First-principles data

Task: estimate the r²SCAN ΔSCF on r²SCAN+rVV10 geometries result for a surface O atom (bonded to H and Al, and to Mo of the adsorbate; donating 2 H bonds to O; 0.7 Å above the adsorbate-free surface's top heavy atom) beside intact adsorbed MoOCl4 on hydroxylated α-Al2O3(0001), with 15.3 bridging OH per nm² (coverage 0.73 per nm²) (remark: its lab check passed, but had no case like this; a bond of the surface opens).
Answer: O 1s initial-state shift vs. the substrate line 2.45 eV

Q: What does r²SCAN ΔSCF on r²SCAN+rVV10 geometries give for an O atom (bonded to Mo) of intact adsorbed MoOCl4 on (0001)-oriented crystalline SiO2 (α-quartz) with 9.7 geminal surface hydroxyls per nm² (coverage 0.70 per nm²) (remark: not checked against measurements)?
A: The O 1s initial-state shift vs. Mo-bound O in MoOCl4(g) is -0.17 eV.